First-principles data

a free-standing (111) film of 5 cation layers cut from non-polar orthorhombic (Pbcn) Hf0.5Zr0.5O2 (indexed on a 4.9 × 5.7 × 5.2 Å cell, Hf and Zr in alternate planes, at +3% biaxial strain, bare) was studied in one-shot HSE06 on r2SCAN+rVV10 orbitals and geometries (remark: not checked against measurements; it may have no barrier to the lower form; only metastable; the k-mesh can miss a band edge), where its electron affinity of the P+ face measured from the bulk EC equals 2.12 eV and its EA (bulk band edge, negative polar face) equals 2.21 eV.
Within r2SCAN ΔSCF on HSE06 geometries, an O atom (bonded to 1 Si at 1.64 Å and 2 Hf at 2.15 to 2.28 Å; 2.3 Å from the defect's centre; 1.2 Å into the amorphous HfO2 from the interface) at an O vacancy (charge +1; spin moment 1 μB; 2.7 Å into the amorphous HfO2 from the interface) in a stack of amorphous HfO2 on amorphous SiO2 (remark: atoms' shifts narrowly missed their lab check; one small model of the interface; the mean of any spin-split line; includes a wider rearrangement of the stack) is found to have an O 1s binding energy shift with respect to the same atom without the defect of 0.76 eV.
Cl at the Σ9 (221)[1-10] symmetric tilt boundary in face-centred cubic Rh (substituting for Rh, 2.31 solute atoms per nm²) was studied in r2SCAN + Landauer transport (remark: this method missed its lab check on pure metals' clean boundaries; may not be converged), where its change in specific resistance relative to the clean grain boundary equals 0.061 fΩ m², its resistance–area product (RA) equals 0.465 fΩ m², its average reflection probability R equals 51.2 % and its areal Landauer conductance equals 1.101 ×10¹⁵ S/m².
Within r2SCAN with semicore states, a Zn atom (bonded to 3 O at 1.84 to 1.96 Å) in low-density a-InGaZnO4 model with ρ = 4.75 g·cm⁻³ (defect-free, quenched sample 7) (remark: such values missed their lab check; a learned potential made the glass) is found to have a ⁶⁷Zn quadrupolar coupling constant C_Q of 54.4 MHz.
cyclo-C(CH2)CHCHCHCH adsorbed on the Al/Sc-terminated Al3Sc(111) surface was studied in detailed balance with unit sticking on rev-vdW-DF2 (remark: this method missed its lab check on binding energies), where its log10 k_des (s⁻¹) at 200 °C equals -7.9, its log10 k_des (s⁻¹) at 300 °C equals -3.4 and its log10 k_des (s⁻¹) at 400 °C equals -0.3.
benzaldehyde adsorbed on bare TiN(100) (coverage 0.86 per nm², intact) was studied in r2SCAN+rVV10, where its shortest C-Ti bond length between adsorbate and surface equals 2.54 Å, its shortest O-Ti bond length between adsorbate and surface equals 1.95 Å, its largest change in C-O bond length on adsorption equals 0.131 Å, its largest C-C bond length change, adsorbed minus free molecule equals -0.075 Å and its largest change in C-H bond length on adsorption equals -0.018 Å.
Within detailed balance with unit sticking on rev-vdW-DF2, Al(CH3)ClF* on Al-terminated RuAl(100) (remark: this method missed its lab check on binding energies) is found to have a log10 k_des (s⁻¹) at 200 °C of -5.7, a log10 k_des (s⁻¹) at 300 °C of -1.6 and a log10 k_des (s⁻¹) at 400 °C of 1.3.
SiClN(C(CH3)(NCH3))(CH3) adsorbed on the Ni termination of δ-Ni2Si(100) (unit cell with b < a < c) was studied in rev-vdW-DF2, where its total net Bader charge summed over the adsorbate atoms equals 0.25 e, its adsorption-induced work function shift Δφ for a surface area of 1.05 nm² per adsorbate equals -1.05 eV and its highest-frequency harmonic mode of the adsorbate equals 3061 1/cm.
an antiparallel bilayer of CdI2-type CaCl2 on InSe in AbbA AcB stacking (sites lettered from the bottom, anions in capitals, strained to a common lattice) was studied in optB86b-vdW (remark: not checked against measurements; sensitive to the choice of valence shells), where its stacking energy relative to AbbA BaC equals 74.83 meV per unit cell and its vertical separation between the closest atomic planes of neighboring layers equals 3.748 Å.
Within HSE06 on r2SCAN geometries, an O atom (bonded to 3 In and 1 Zn; to 2 In and 1 Zn without the defect; 3.56 Å from the defect) at an O vacancy (charge 0; the missing O was bonded to 3 In and 1 Zn; nearest metals Zn at 1.6 Å, In at 1.9 Å, In at 2.5 Å, In at 2.9 Å and In at 3.1 Å) in amorphous In-Ga-Zn oxide (In:Ga:Zn = 3:1:2) (remark: such values missed their lab check; a learned potential made the glass; it may ionize in a larger cell) is found to have a C_Q (e²qQ/h) of ¹⁷O of 2.13 MHz.
Within transition-state theory on ωB97M-V//r2SCAN+rVV10, pyridine adsorbed on hydroxylated m-ZrO2(-111) with 4.5 bridging OH/nm² (1.33 nm² cell, gas at 10 Pa) (remark: not checked against measurements; includes a rearrangement of the surface) is found to have a lg θeq for molecular adsorption at 250 °C, with no reactions considered of -1.7.
Within optB88-vdW//rev-vdW-DF2, CH3(a) → CH2(a) + H(a) on the Mo(321) facet (remark: the same calculation in rev-vdW-DF2 missed its lab check) is found to have an activation energy from the adsorbed reactant of 0.82 eV.
Within rev-vdW-DF2, the band of the scissor of SiH2 bonded to two Ge (one mode per cell) at the reacting site before the step Cl* + H* → HCl(g) (with both atoms from the first of two neighbouring top atoms that aren't dimerised (SiH-Cl and SiH-H); each site atom also has an outer H) on otherwise H-covered Ge(001)-2×1, with its top layer of Si (2.6 nm² cell) is found to have a harmonic vibrational wavenumber ν̃ of 872 1/cm.
Within r2SCAN, an O atom (bonded to 2 Ga and 1 Zn; 2.67 Å from the defect) at an O vacancy holding one H (charge -1; as H on metal; the missing O was bonded to 1 In and 2 Ga; nearest metals Ga at 1.8 Å, Ga at 2.0 Å, Ga at 2.8 Å, In at 3.0 Å and Zn at 3.3 Å) in amorphous In-Ga-Zn-O (In:Ga:Zn = 1:3:2) (remark: such values missed their lab check; a learned potential made the glass; metals trap two of the electrons, and in HSE06 such forms are almost never as stable as charge +1; includes a lasting rearrangement of the glass) is found to have a C_Q (e²qQ/h) of ¹⁷O of 5.78 MHz and a η (EFG) of 0.30.
Within ωB97M-V//ωB97X-D3(BJ), gaseous W(CO)(NO) (name: carbonyl(nitrosyl)tungsten) is found to have a spin degeneracy of the electronic ground state of 2.
Within r2SCAN, wurtzite AlN with Ca on 8.33% of the cation sites and Ti on 8.33% of the cation sites ((0001) film at +3% biaxial strain, one quasi-random Al40Ca4Ti4N48 cell) (remark: not checked against measurements) is found to have a static dielectric constant perpendicular to c at fixed strain of 9.70 and an εzz (static, z ∥ c) at constant strain of 12.28.
Within DD-RSH-CAM, the point defect Al_Mg in rutile MgF2 (remark: a lower state may be missing; a further charge may be stable; this method missed its lab check) is found to have a highest stable defect charge state of 1 e and a minimum stable charge q_min of -1 e.
cleavage of hydrogen from surface-bound CH3N(CH3)CH2CH2NCH3, with CH3N(CH3)CH2CH2NCH2 and H both staying adsorbed, on CoSi2(111) terminated by silicon was studied in harmonic transition-state theory on optB88-vdW//rev-vdW-DF2 (remark: the same calculation in rev-vdW-DF2 missed its lab check on barriers), where its log10 k_fwd (s⁻¹) at 200 °C equals 1.1, its log10 k_fwd (s⁻¹) at 300 °C equals 3.3, its log10 k_fwd (s⁻¹) at 400 °C equals 4.8 and its log₁₀(k_−1/s⁻¹), reverse step, per site with θ = 1 for each reacting adsorbate, T = 300 °C equals 6.3.
Within r2SCAN-D4//ωB97X-D3(BJ), the gas-phase dissociative electron attachment e⁻ + WO2(NMe2) → WO2⁻ + NMe2 (remark: not checked against measurements) is found to have a thermochemical reaction threshold ΔE(0 K) of 2.16 eV.
rhombohedral SnP3 in R-3m (r2SCAN structure) was studied in r2SCAN, where its average Fermi velocity equals 7.60 ×10⁵ m/s.
One NH3 molecule in amorphous SiO2 of low density (at one cell's bottleneck, in a ring of 9 Si and 9 O atoms, centred 2.8 Å from the nearest atom of the undisturbed glass, closest contact H to O 2.33 Å) was studied in transition-state theory on r2SCAN+rVV10 (remark: not checked against measurements; the glass is a bond-switching model; may hold only below about 10^2 Pa; one of the path's saddles is unconfirmed, so the barrier may be too low; a lower path may be missing; the top is approximate, as no saddle converged; uncertain by an order of magnitude or more; a real film may be far more permeable), where its log10 P at 25 °C for that cell (dilute-gas permeability P in mol/(m·s·Pa)) equals -11.8.
a 5-layer stack of GaSe in AbbA BccB CaaC AbbA BccB stacking (sites lettered from the bottom, anions in capitals) was studied in LDA (remark: not checked against measurements), where its in-plane lattice constant held at the single-layer value equals 3.706 Å, its ΔV (top vacuum − bottom vacuum) equals -119.5 mV and its perpendicular 2D polarization P⊥ (positive from bottom to top) equals -1.058 pC/m.
α-PbO2-type TiO2 with 4 Si for Ti in 8 formula units (one quasi-random cell, stress-free, space group P1) was studied in HSE06 on r2SCAN+rVV10 geometries (remark: not checked against measurements; the α-PbO2-type cell's phonons weren't tested), where its calculated band gap equals 3.98 eV.
Within transition-state theory on optB88-vdW//r2SCAN+rVV10 (no better than guessing on published processes), the initial uptake of HfI4 after the inhibitor butanal (100 Pa; a layer with a one-molecule gap in each cell wherever it stays) on bare Ru(0001) versus amorphous SiO2 with 4.1 OH per nm² (precursor at 10 Pa) (remark: r2SCAN+rVV10 missed its lab check on sticking probabilities; first steps on ideal surfaces, not a film's selectivity; one patch of a glass that a learned potential made; the reference surface relaxed to a lower form; the slab has a lower form; this approach missed its lab check on selectivity; uptake on Ru(0001) may be too high) is found to have an orders of magnitude by which uptake on Ru(0001) is faster than on SiO2 at 150 °C of 0.0, an orders of magnitude by which uptake on Ru(0001) is faster than on SiO2 at 250 °C of 0.0 and an orders of magnitude by which uptake on Ru(0001) is faster than on SiO2 at 350 °C of 0.0.
the ionizing collision of an electron with a free SnBr2 molecule producing SnBr + Br⁺ + 2e was studied in ωB97M-V//ωB97X-D3(BJ) (remark: not checked against measurements), where its thermochemical reaction threshold ΔE(0 K) equals 14.95 eV.
perovskite SrTiO3:Ba (1 Ba_Sr per 4 f.u.) ((001) film at +3% biaxial strain, space group Pmm2, pseudocubic axes a ≤ b) was studied in PBEsol on r2SCAN+rVV10 geometries (remark: this method missed its lab check; for one orientation of the dopants; its symmetry isn't settled), where its optical relative permittivity parallel to a equals 5.43, its high-frequency dielectric constant along b equals 5.43 and its ε∞ along c equals 5.99.
the gas-phase formation of MoO(SiH3)Cl2 and SiH3Cl from MoOCl3 and Si2H6 by silylation was studied in r2SCAN-D4//ωB97X-D3(BJ) (remark: not checked against measurements), where its enthalpic barrier at 298 K from infinitely separated reactants along the doublet reaction path equals 84.9 kJ mol⁻¹.
An O atom (bonded to 3 In and 1 Zn; 3.46 Å from the defect) at interstitial H (charge -1; as H on metal; nearest metals Zn at 1.6 Å, Zn at 1.8 Å, In at 2.9 Å, Zn at 3.0 Å and In at 3.3 Å) in amorphous In-Ga-Zn-O (In:Ga:Zn = 1:1:4) was studied in r2SCAN (remark: not checked against measurements; a learned potential made the glass; usually not the lowest form at this charge; without the cell's charged background, about 0.2 eV higher per unit of positive charge; with the core hole its sign may differ), where its initial-state contribution to the O 1s binding energy shift from the average over O atoms in the defect-free film equals 0.06 eV and its change in the atom's initial-state O 1s binding energy on introducing the defect equals 0.04 eV.
Within rev-vdW-DF2, 1,3-CHD/Ir(111) (1.61 nm² cell, chd: 1,3-cyclohexadiene) (remark: not checked against measurements) is found to have a mean energy of adsorption per adsorbed species at 0.6 nm⁻² (more negative = stronger binding, zero = unbound) of -2.58 eV, a mean energy of adsorption per adsorbed species at 1.2 nm⁻² (more negative = stronger binding, zero = unbound) of -2.50 eV, a mean energy of adsorption per adsorbed species at 1.9 nm⁻² (more negative = stronger binding, zero = unbound) of -2.43 eV and a mean energy of adsorption per adsorbed species at 2.5 nm⁻² (more negative = stronger binding, zero = unbound) of -2.37 eV.
The reaction Si-F + HBr → Si-Br + HF of one molecule with one Si-F bond in F-doped silicon oxide (SiOF) with 7 at.% F (amorphous Si36F8O68 model) (at one 1.59 Å bond picked for a low transition state, with the attacked Si bonded to 1 F and 3 O, and the leaving F to 1 Si) was studied in rev-vdW-DF2 on r2SCAN+rVV10 geometries (remark: not checked against measurements; the glass is a bond-switching model), where its encounter complex energy relative to the infinitely separated molecule and glass equals -0.19 eV.
Within r2SCAN, a Zn atom (bonded to 4 O; 3.71 Å from the defect) at an O vacancy (charge +2; the missing O was bonded to 2 In and 2 Zn; nearest metals In at 2.5 Å, Zn at 2.6 Å, Zn at 2.6 Å, Zn at 2.6 Å and In at 2.7 Å) in amorphous In-Ga-Zn-O (In:Ga:Zn = 5:1:6) (remark: such values missed their lab check; a learned potential made the glass) is found to have a ⁶⁷Zn quadrupolar coupling constant C_Q of 14.2 MHz and a η (EFG) of 0.49.
The point defect S_Si in diamond cubic Si (charge +2) was studied in r2SCAN + T-matrix (remark: not checked against measurements), where its resonance frequency for phonon scattering equals 7.6 THz.